Computed values

rev-vdW-DF2 predicts that the band of the antisymmetric C-H stretch of CH3 bonded to C (2 modes per cell) at the reacting site after the step O-H* + SiMe3(OEt) → O-SiMe2(OEt)* + CH4 on α-cristobalite SiO2(101) with 4.9 single silanols per nm² (1.6 nm² cell) (remark: the product may have lower forms) has a ⟨d⟩ of the stretching bonds of 1.101 Å.
rev-vdW-DF2 gives the band of the Si-H stretch of SiH3 bonded to Si (2 modes per cell) at the reacting site after the step Si2H6(g) → Si2H5* + H* (at two bonded surface atoms (bare Si and bare Ge)) on Si(110) covered with hydrogen except at the reacting site (1.3 nm² surface cell) (remark: the product may have lower forms) a ⟨d⟩ of the stretching bonds of 1.497 Å.